Simulation summary

- Rh [No. 225], free-standing (111) nanofilm (thickness 3.08 nm), slab of 14 atomic layers, ordered H adlayer (8 atoms/nm²) on the top surface, 300 K, transport along [101̄]: PBEsol on rescaled r²SCAN geometries (remark: not checked against measurements; functionals differ widely on its moments) ballistic Landauer conductance per unit width at μ − EF = -0.2 eV 68.8 G₀/nm, ballistic Landauer conductance per unit width at μ − EF = -0.1 eV 68.2 G₀/nm, ballistic Landauer conductance per unit width at μ − EF = +0.1 eV 66.0 G₀/nm, ballistic Landauer conductance per unit width at μ − EF = +0.2 eV 67.3 G₀/nm
- MgZnSe2 [P-4m2], F on Se's site, an ordered alloy: HSE dNN(F–Mg) at q = +1 1.90 Å, F off-site displacement, q = +1 0.86 Å, dNN(F–Mg) at q = -1 1.88 Å, F off-site displacement, q = -1 1.38 Å
- atomic P on the Si-terminated TaSi2(10-12) surface, 1.0 P atoms/nm², most stable site: r²SCAN+rVV10 on rescaled rev-vdW-DF2 geometries (remark: the same calculation in rev-vdW-DF2 missed its lab check on pure metals) energy of adsorption per phosphorus atom from PH₃ gas with 3/2 H₂ gas given off (negative for an exothermic process) -1.40 eV
- wurtzite AlN [P63mc], Pd on Al's site, charge -1, spin 1, about Cs symmetry, nucleus: Al with 4 N at 1.84 to 1.90 Å, 3.17 Å from the atom with the most spin, mean of 2 alike: HSE (remark: the isotropic part lacks core polarization) ²⁷Al principal hyperfine constant Aii (smallest in magnitude) -4.44 MHz, intermediate-magnitude principal value of the ²⁷Al hyperfine tensor -5.30 MHz, largest-magnitude principal value of the ²⁷Al hyperfine tensor -5.80 MHz